Computed values

- Ta$_3$W$_4$Cr (P4/mmm, tetragonal), chromium-site molybdenum, 1 in 4: r2SCAN meta-GGA average DOS within approximately ±0.4 eV of the Fermi level 0.548 states/eV per atom
- beta-W, tin on a lattice site (14-fold site), 1 in 32: DFT (PBEsol) average DOS within approximately ±0.4 eV of the Fermi level 0.481 states/eV per atom
- MgRhCu$_2$ (P4/mmm, tetragonal), neutral nitrogen interstitial, 32-atom cell: r2SCAN meta-GGA average DOS within approximately ±0.4 eV of the Fermi level 0.389 states/eV per atom
- Sc$_3$FeSi$_3$ (C2/m, monoclinic), scandium-site titanium (10-fold site), 1 in 18: DFT (PBEsol) average DOS within approximately ±0.4 eV of the Fermi level 0.654 states/eV per atom
- Ti$_3$Nb$_2$Al$_2$C$_3$ (R3m, rhombohedral): r2SCAN+D3(BJ) average DOS within approximately ±0.4 eV of the Fermi level 0.325 states/eV per atom
- W$_2$MoN$_3$ (P$\bar{6}$m2, hexagonal), neutral nitrogen self-interstitial, 24-atom cell: vdW-DF average DOS within approximately ±0.4 eV of the Fermi level 0.404 states/eV per atom
- TaSn$_2$S$_2$Se$_4$ (P3m1, trigonal): r2SCAN+rVV10 average DOS within approximately ±0.4 eV of the Fermi level 0.240 states/eV per atom
- Fe$_3$Ge (Pm$\bar{3}$m, cubic), iron-site chromium, 1 in 24: DFT (PBEsol) average DOS within approximately ±0.4 eV of the Fermi level 0.881 states/eV per atom, spin polarisation near the Fermi level -40.87 %, total magnetic moment per cell 50.72 Bohr magnetons, maximum atom-resolved spin moment 2.251 Bohr magnetons
- Ti6Ir7Al16 (Fm-3m), Ga substituting for Al (13-fold site), 1 in 16: DFT (PBEsol) (remark: doubtful) average DOS within approximately ±0.4 eV of the Fermi level 0.524 states/eV per atom
- CaLa$_2$SbN (P4/mmm, tetragonal): rev-vdW-DF2 average DOS within approximately ±0.4 eV of the Fermi level 0.651 states/eV per atom
- Ca$_2$Ni$_3$AgSb$_4$ (P$\bar{4}$m2, tetragonal), silver-site gold, 1 in 4: HISS average DOS within approximately ±0.4 eV of the Fermi level 0.336 states/eV per atom
- Sr2Rh3Zn (R-3m), neutral Rh vacancy, 24-atom cell: optB88-vdW average DOS within approximately ±0.4 eV of the Fermi level 0.814 states/eV per atom
- TaW$_3$S$_4$Se$_4$ (Cm, monoclinic), selenium-site antimony (site 4 of 4), 1 in 8: GFN1-xTB (tight binding) average DOS within approximately ±0.4 eV of the Fermi level 0.237 states/eV per atom
- LaZnNiGe2 (I-4m2), In substituting for Zn, 1 in 5: HSE06 hybrid DFT average DOS within approximately ±0.4 eV of the Fermi level 0.195 states/eV per atom
- Nb3Mn2Co7 (C2/m), Pt substituting for Co (6-fold site), 1 in 21: r2SCAN meta-GGA average DOS within approximately ±0.4 eV of the Fermi level 0.997 states/eV per atom, spin polarisation near the Fermi level -19.21 %, total magnetic moment per cell 43.98 Bohr magnetons, maximum atom-resolved spin moment 3.128 Bohr magnetons
- Ti2AlC MAX phase (P63/mmc): revTPSS average DOS within approximately ±0.4 eV of the Fermi level 0.388 states/eV per atom